{"formula": "free-standing (100) slab of nonpolar orthorhombic (Pbcn) Hf0.5Zr0.5O2 with 6 cation layers", "case": "indexed on a 4.9 × 5.7 × 5.2 Å cell, Hf and Zr in alternate planes, at +1.5% biaxial strain, bare", "xc": "one-shot HSE06 on r2SCAN+rVV10 orbitals and geometries", "remark": "this method missed its lab check; the k-mesh can miss a band edge", "IE from the bulk valence band edge (two-face mean) [eV]": 8.72}
{"formula": "free-standing (001) slab of polar orthorhombic (Pca21) ZrO2 with 12 cation layers", "case": "polar axis c, with 2 H2O taken up on each face and 1 × (H⁺ taken off on the positive face and H⁺ added on the negative face) per 27 Å² cell", "xc": "r2SCAN+rVV10", "remark": "not checked against measurements; sensitive to the arrangement of H; the k-mesh can miss a band edge", "ionisation potential at the positive polar surface [eV]": 6.05, "IP on the negative side of the polarization [eV]": 5.11, "depth of the conduction band minimum below the vacuum level of the positive polar face [eV]": 2.14, "χ (P⁻ surface) [eV]": 1.20, "calculated bandgap (counting any surface states) [eV]": 3.91}
{"formula": "a free-standing (011) film of 4 cation layers cut from monoclinic (P21/c) HfO2", "case": "bare", "xc": "HSE06 on r2SCAN+rVV10 geometries", "remark": "this method missed its lab check; the k-mesh can miss a band edge", "IE from the bulk valence band edge (two-face mean) [eV]": 7.06}